## Cs₂BeMnCl₆ in #225
time-dependent LDA results
energy of the dominant peak in the electron energy-loss spectrum from time-dependent DFT: 22.9 eV

## bismuth(III) chloride (BiCl₃) in #176
time-dependent LDA results
energy of the dominant peak in the electron energy-loss spectrum from time-dependent DFT: 19.0 eV

## RbAlW2O8 in P-3m1
time-dependent r²SCAN results
energy of the dominant peak in the electron energy-loss spectrum from time-dependent DFT: 24.8 eV

## ScMo3B4 in Amm2
time-dependent LDA results
energy of the dominant peak in the electron energy-loss spectrum from time-dependent DFT: 23.6 eV

## BaCl₃ in #194
time-dependent LDA results
energy of the dominant peak in the electron energy-loss spectrum from time-dependent DFT: 24.3 eV

## osmium monoboride (OsB) in #194
time-dependent LDA results
energy of the dominant peak in the electron energy-loss spectrum from time-dependent DFT: 29.2 eV

## Os₆RhIr in #187
time-dependent r²SCAN results
energy of the dominant peak in the electron energy-loss spectrum from time-dependent DFT: 31.8 eV

## hafnium(III) nitride (HfN) in #194
time-dependent LDA results
energy of the dominant peak in the electron energy-loss spectrum from time-dependent DFT: 23.8 eV

## Rb₂CrCl₆ in #139
time-dependent LDA results
energy of the dominant peak in the electron energy-loss spectrum from time-dependent DFT: 23.3 eV

## KLaS₄ in #125
time-dependent LDA results
energy of the dominant peak in the electron energy-loss spectrum from time-dependent DFT: 21.4 eV

## AgHg₂AlS₄ in #121
time-dependent LDA results
energy of the dominant peak in the electron energy-loss spectrum from time-dependent DFT: 17.4 eV

## Ir₅Pt₄B in #160
time-dependent LDA results
energy of the dominant peak in the electron energy-loss spectrum from time-dependent DFT: 33.0 eV

## MoReB₂ in #38
time-dependent LDA results
energy of the dominant peak in the electron energy-loss spectrum from time-dependent DFT: 27.7 eV

## W₄B₄C₃ in #194
time-dependent r²SCAN results
energy of the dominant peak in the electron energy-loss spectrum from time-dependent DFT: 27.4 eV

## Ru₂B₃ in #194
time-dependent LDA results
energy of the dominant peak in the electron energy-loss spectrum from time-dependent DFT: 27.9 eV

## Co₈S₉Cl₆₀ in #143
time-dependent r²SCAN results
energy of the dominant peak in the electron energy-loss spectrum from time-dependent DFT: 22.2 eV